hexagonal La2O3 (space group P-3m1), Al on La's site next to Si on La's site, charge -1, C1 symmetry, local vibrational mode: the 3rd highest of 7, mainly a stretch of O-Si; DFT (r2SCAN) (remark: its lab check passed, but had no case like this; the structure may be metastable in r2SCAN); vibrational frequency in the harmonic approximation: 686 cm^-1; harmonic frequency with the defect's ²⁸Si replaced by ³⁰Si: 679 cm^-1; ¹⁸O-labelled mode wavenumber in the harmonic approximation (label replacing one ¹⁶O at 1.72 Å from the Si of the defect): 665 cm^-1
elementary step Ir(acac)* → Ir* + acac* at the Ir(100) surface, acac: acetylacetonate; harmonic transition-state theory on optB88-vdW//rev-vdW-DF2 (remark: the same calculation in rev-vdW-DF2 missed its lab check on barriers; no saddle was found on the path); log10 of the forward rate constant in s⁻¹ at 200 °C: 6.2; log10 of the forward rate constant in s⁻¹ at 300 °C: 7.7; log10 of the forward rate constant in s⁻¹ at 400 °C: 8.7; log₁₀(k_−1/s⁻¹), reverse step, per site with θ = 1 for each reacting adsorbate, T = 300 °C: 8.4
a-In-Zn-O (cation ratio In:Zn = 1:2), O atom (bonded to 4 Zn; 2.99 Å from the defect) at an O vacancy with one H 2.5 Å away (charge -1; as H on metal; the missing O was bonded to 1 In and 3 Zn; the metals nearest to the vacant site are In at 1.6 Å, Zn at 1.8 Å, Zn at 1.8 Å, Zn at 2.1 Å and In at 3.4 Å); LAK on r2SCAN geometries (remark: such values missed their lab check; a learned potential made the glass; it may ionize in a larger cell; metals trap two of the electrons, and in HSE06 such forms are almost never as stable as charge +1); C_Q (e²qQ/h) of ¹⁷O: 1.48 MHz
an O vacancy with added N near the interface of amorphous HfO2 on amorphous In2O3, 1.3 Å into the amorphous In2O3 from interface 1; hybrid DFT (HSE06) (remark: one site in one model; a nearby site is lower; a lower state of another sort isn't counted; a lower structure may be missing; the defect moves or rebonds away from this site; includes a wider rearrangement of the stack; an unsure charge correction; not checked against measurements); Eb(N) at EF = EC of a-In2O3 (vs. free N atom, Eb > 0 means bound): 3.26 eV
amorphous indium gallium zinc oxide with an atomic ratio of In:Ga:Zn = 1:2:1, Ga atom (bonded to 4 O; 2.96 Å from the defect) at interstitial H (charge -1; as a hydroxyl; nearest metals Ga at 2.4 Å, Ga at 2.4 Å, In at 2.8 Å, Ga at 2.9 Å and Ga at 3.0 Å); DFT (r2SCAN) (remark: such values missed their lab check; a learned potential made the glass; it may ionize in a larger cell; metals trap two of the electrons, and in HSE06 such forms are almost never as stable as charge +1; includes a lasting rearrangement of the glass; the sign means little, as η is near 1); C_Q(⁷¹Ga): 13.8 MHz; asymmetry ηQ of the quadrupole coupling tensor: 0.93
wurtzite zinc oxide (space group P63mc), interstitial platinum atom (Pt(i)); r2SCAN with HSE06 band edges (remark: a lower state may be missing); zero-phonon line (ZPL) for hole capture at q = 0: 1.53 eV
orthorhombic titanium monosilicide (TiSi) (space group Pnma), interstitial phosphorus diffusion, fastest direction: [010], at 1 bar PH3 and 1 bar H2, dilute limit, compound formation neglected; r2SCAN+rVV10 + harmonic transition-state theory on rescaled r2SCAN geometries and vibrations (remark: not checked against measurements); base-10 logarithm of the permeability in atoms per meter per second at 100 °C: -35.5; base-10 logarithm of the permeability in atoms per meter per second at 400 °C: -9.6; base-10 logarithm of the permeability in atoms per meter per second at 800 °C: 2.5
SiH2Cl2* dissociation to SiH2Cl* + Cl* over I-precovered (5.9 nm⁻²), Si-terminated C54-TiSi2(111), lateral cell area: 1.36 nm²; harmonic transition-state theory on r2SCAN+rVV10//rev-vdW-DF2 (remark: the same calculation in rev-vdW-DF2 missed its lab check on clean surfaces' barriers; the surface itself rearranges; the layer rearranges into a lower form than its reference; the layer has a lower arrangement that the search missed; counts from the reactant's rearranged layer; the saddle is mainly another motion than the bond's breaking); log10 of the forward rate constant in s⁻¹ at 200 °C: -3.1; log10 of the forward rate constant in s⁻¹ at 300 °C: -0.6; log10 of the forward rate constant in s⁻¹ at 400 °C: 1.1
diamond cubic silicon, complex of a germanium substitutional and an interstitial copper atom (Ge(Si)–Cu(i)), net spin moment: 0 μB for charge +1, 1 μB for charge 0; hybrid DFT (HSE06) (remark: depends on the cell's size; from an extrapolated curve; such barriers missed their lab check, and real ones can be far lower); classical thermal barrier for electron capture from the 1D configuration-coordinate model, starting charge state +1: 0.27 eV
Ge(111), with one F on each top Ge atom, etch step (*Ge)2GeF2 + Cl2(g) → (*Ge)GeClF2 + *GeCl (Cl2 breaking the Ge-Ge back bond; once the site has reacted with 1 F2), 1.25 nm² cell; ωB97M-V//r2SCAN+rVV10 (remark: not checked against measurements; an adsorbed atom starts beneath the surface); binding energy of the reactant on the surface before reaction (negative if bound): -0.23 eV; ΔE_rxn (separated reactants → product, most favourable site found): -1.69 eV
a-Ga-Zn-O (cation ratio Ga:Zn = 1:5), Zn atom (bonded to 4 O; 1.98 Å from the defect) at an O vacancy holding one H (charge +1; as H on metal; the missing O was bonded to 1 Ga and 3 Zn; nearest metals Zn at 1.9 Å, Ga at 2.0 Å, Zn at 2.0 Å, Zn at 2.4 Å and Zn at 3.1 Å); DFT (r2SCAN) (remark: not checked against measurements; a learned potential made the glass; without the cell's charged background, about 0.2 eV higher per unit of positive charge; with the core hole its sign may differ); ΔEB(Zn 1s, initial state) with respect to the pristine-film Zn average: -0.26 eV; Zn 1s binding energy shift in the initial-state approximation, relative to the same atom without the defect: -0.41 eV
α-cristobalite SiO2(101) with 4.9 single silanols per nm², reaction O-Ti(OtBu)3* + H2O → O-Ti(OH)(OtBu)2* + tBuOH (co-reactant's ligand exchange; following O-H* + Ti(OtBu)4 → O-Ti(OtBu)3* + tBuOH; the grafted Ti is bonded to one O of the surface), 1.63 nm² cell; rev-vdW-DF2//r2SCAN+rVV10 (remark: not checked against measurements); reactant Ead (negative for exothermic adsorption): -0.71 eV; energy of reaction ΔEr (reactants and products both separated): 0.26 eV; ΔE_rxn (separated reactants → separated products, best site found): 0.21 eV; ΔE_rxn from separated reactants to products still adsorbed on the surface: -0.29 eV; E_des of the gas-phase product: 0.55 eV
cubic molybdenum (Mo) (space group Im-3m), Pd solute atom at the (110) surface, (5 4 -1) vicinal without reconstruction, Pd adatoms on 11.5 Å wide terraces separated by steps running along [1-11], Pd–Pd spacing 8.1 Å parallel to the steps; DFT-PBEsol (remark: converged only to about 0.04 eV); work-function shift Δφ with respect to the clean surface: -0.21 eV
bare Rh(111), surface Rh atom (bonded to H and 9 Rh, and to Si of the adsorbate; 0.1 Å above the adsorbate-free surface's top heavy atom) beside reacted SiHCl3 (split into Cl2Si (on Rh), H (on Rh) and Cl (on Rh)), coverage 1.01 per nm²; r2SCAN+rVV10 (remark: other products may be lower); bond length d(Rh-H): 1.77 Å; smallest bonded Rh–Rh distance: 2.66 Å; max. Rh-Rh bond distance: 2.74 Å; Rh(surface)-Si(adsorbate) bond distance: 2.26 Å
sinoite (disilicon dinitride oxide), complex of substitutional boron on the silicon site and a nitrogen vacancy (B(Si)–V(N)), most stable geometry for each charge state; hybrid DFT (HSE06) (remark: the pair may not be bound; its two charges lie on unlike sites or axes; not checked against measurements); transition level (−2/0) above Ev: 5.30 eV; pressure derivative of the (0/-2) level position above the valence-band maximum: 46 meV/GPa; ∂(E_CBM − ε(0/-2))/∂P: 12 meV/GPa
clean In0.5Ga0.5As(110), C atom (bonded to 3 H and N; one of 2 alike) of intact adsorbed SiMe3(NMe2), coverage 0.69 × 10¹⁴ cm⁻²; r2SCAN ΔSCF on r2SCAN+rVV10 geometries (remark: its lab check passed, but had no case like this; the alloy is an ordered stand-in); EB(C 1s) (adsorbate-free surface E_vac = 0, calibrated to one experimental line): 290.55 eV
β-gallium oxide, complex of substitutional beryllium on the gallium site and substitutional carbon on the oxygen site (Be(Ga)–C(O)), charge 0, spin 1/2, on the Ga site with 4 O at a mean 1.84 Å and the O site with 3 Ga at a mean 1.87 Å, about C1 symmetry, nucleus: Ga with 4 O at 1.92 to 2.19 Å and 1 C at 1.99 Å, 1.99 Å from the atom with the most spin; hybrid DFT (HSE06) (remark: this charge is never the stable one; the isotropic part lacks core polarization); ⁶⁹Ga isotropic hyperfine coupling: -69.6 MHz; axial hyperfine coupling constant b of ⁶⁹Ga (with A∥ = a + 2b): 5.84 MHz
a-In-Ga-O (cation ratio In:Ga = 1:5), Ga atom (bonded to 4 O; 3.24 Å from the defect) at an O vacancy holding two H (charge +2; as one H on metal and a hydroxyl; the missing O was bonded to 3 Ga; nearest metals Ga at 1.8 Å, Ga at 2.1 Å, Ga at 2.1 Å, Ga at 3.1 Å and Ga at 3.6 Å); LAK on r2SCAN geometries (remark: such values missed their lab check; a learned potential made the glass); C_Q(⁷¹Ga): -14.3 MHz
the gas-phase dissociative electron attachment e⁻ + SiMe3(nBu) → SiMe2(nBu)⁻ + CH3; CCSD(T)//ωB97X-D3(BJ) (remark: not checked against measurements); thermodynamic energy threshold E_thr at 0 K: 2.95 eV
wurtzite gallium nitride (space group P63mc), substitutional osmium on the gallium site (Os(Ga)), charge 0, spin 1/2, about Cs symmetry, nucleus: Ga with 4 N at 1.93 to 1.95 Å, 3.13 Å from the atom with the most spin, mean of 2 alike; r2SCAN on HSE06 geometries; local spin population from Voronoi analysis: 0.009 electrons
alpha-alumina, interstitial iridium atom (Ir(i)), charge +1, atom: O with 4 Al at 1.85 to 2.40 Å and 1 Ir at 2.01 Å, 2.0 Å from the defect; PBEsol ΔSCF on r2SCAN geometries (remark: such values missed their lab check); O 1s core-level shift relative to the perfect crystal: 0.66 eV
a-In-Ga-O (cation ratio In:Ga = 3:1), Ga atom (with a share of the trapped electrons; neighbours O at 1.86, 1.88 and 1.89 Å; nearest metal In at 2.74 Å; 1.31 Å from the defect) at an O vacancy with one H 3.6 Å away (charge -1; as H on metal; the missing O was bonded to 3 In and 1 Ga; the metals nearest to the vacant site are Ga at 1.3 Å, In at 1.7 Å, In at 2.6 Å, In at 2.6 Å and In at 3.7 Å); DFT (r2SCAN) (remark: not checked against measurements; a learned potential made the glass; metals trap two of the electrons, and in HSE06 such forms are almost never as stable as charge +1; without the cell's charged background, about 0.2 eV higher per unit of positive charge; with the core hole its sign may differ); ΔEB(Ga 1s, initial state) with respect to the pristine-film Ga average: 0.51 eV; Ga 1s binding energy shift in the initial-state approximation, relative to the same atom without the defect: 0.41 eV
Ce(H2PO4)2(H2O)7²⁺ (aq), tricapped trigonal prismatic, singlet, ligand bound by 2 phosphoryl O, protonated at phosphoryl O ×4; ligand, in any protonation state: phosphate; ωB97M-V/SMD//B3LYP-D4 with no outer waters; intrinsic atomic orbital partial charge on cerium: 1.43 e; mean intrinsic atomic orbital (IAO) charge per H2PO4 ligand: -0.46 e; mean IAO fragment charge per aquo ligand: 0.21 e; IAO charge on the most positive H: 0.441 e
amorphous Hf0.5Zr0.5O2/amorphous SiO2 heterostructure, Si atom (bonded to 4 O at 1.58 to 1.70 Å; 2.3 Å from the defect's centre; 0.9 Å into the amorphous SiO2 from the interface) at interstitial H (charge +1; 1.7 Å into the amorphous SiO2 from the interface) in a stack; r2SCAN ΔSCF on HSE06 geometries (remark: atoms' shifts narrowly missed their lab check; one small model of the interface; the frozen core made Si's shifts 12% too large in test molecules); Si 2p chemical shift from the average binding energy in the bulk-like region of the amorphous SiO2 in the absence of the defect: -0.07 eV